We ran r2SCAN meta-GGA on LaPdIrGe2 (I-4m2) and found that its density of states within about 0.2 eV of the Fermi level is 0.770 states/eV per atom, its Drude plasma energy (mean over directions) is 3.758 eV, its Drude plasma energy (in the basal plane) is 3.822 eV, its Drude plasma energy (along c) is 3.627 eV, its resistivity times mean free path, ρλ (mean over directions) is 12.86 10⁻¹⁶ Ω m² and its resistivity times mean free path, ρλ (in the basal plane) is 11.83 10⁻¹⁶ Ω m².
When Cd₂SiS₄ (No. 121) (+2% uniaxial strain parallel to [100]) is calculated with vdW-DF3-opt1, the calculated smallest direct gap is 2.326 eV.
When Co₂B (dicobalt boride) (No. 140) (+0.8% (001) biaxial strain) is calculated with MACE-MPA-0 (machine-learned potential), the energy relative to the unstrained cell is 1.495 meV/atom and the mean in-plane stress, positive in tension is 3.416 GPa.
When HgZn₄S₂Te₃ (No. 160) is calculated with DFT (PBEsol), the formation energy is -0.42 eV/atom.
We ran WC on Ag₂NiSi (No. 194) and found that its calculated band gap is 0.00 eV.
We ran mTASK on InGa₂As₃ (No. 20) and found that its calculated smallest direct gap is 1.073 eV.
When Be3CdZn3Te7 (R3m) is calculated with r2SCAN meta-GGA, the volume is 26.9 Å³/atom.
We ran HSE06 hybrid DFT on Ag₄Al₄S₅O₃ (No. 1) and found that its highest zone-centre vibration of the computed cell is 868.0 cm⁻¹ and its energy of mixing from AgAlO2 and AgAlS2 in the Pna21 structure is 19.22 meV/atom.
When Sc₂HfGa₅ (No. 107) is calculated with DFT (PBEsol), the lowest optical phonon at the zone centre (negative if imaginary) is 72.88 cm⁻¹, the resistivity from phonons at 300 K (in the basal plane) is 40.94 μΩ cm, the resistivity from phonons at 300 K (along c) is 52.33 μΩ cm, the electron-phonon coupling constant λ is 0.457 and the electrons' mean free path at 300 K is 4.414 nm.
When MnFeInGa (No. 47) is calculated with LAK, the density of states within about 0.2 eV of the Fermi level is 0.373 states/eV per atom, the mean Fermi velocity is 6.325 10⁵ m/s, the spin polarisation near the Fermi level is -21.50 % and the largest spin moment on one atom is 3.668 μB.
We ran HLE17 on HgZn₄Se₄Te (No. 44) and found that its hole mass (harmonic mean over directions) is 0.331 m_e.
We ran SCAN+rVV10 on ZnIn₂SnO₆ (No. 148) and found that its formation energy is -1.76 eV/atom.
We ran PET-MAD-S 1.6 (machine-learned potential) on Rb₂LaBiTe₄ (No. 10) (remark: without LO-TO splitting) and found that its highest zone-center phonon frequency is 135 cm-1.
We ran DFT (PBEsol) on TiIr₇ (No. 225) (+1% (001) biaxial strain) and found that its lowest optical phonon at the zone centre (negative if imaginary) is 100.0 cm⁻¹.
When Cu₃In₂Ge (No. 191) is calculated with DFT (PBEsol), the bulk modulus is 96 GPa.
We ran HSE06 hybrid DFT on 4H-zinc sulfide (strained +6.75% in shear between [11̄00] and [112̄0]) and found that its calculated smallest direct gap is 3.238 eV. Experiment gives unstrained ZnS (4H, P63mc) a band gap of 3.85 eV.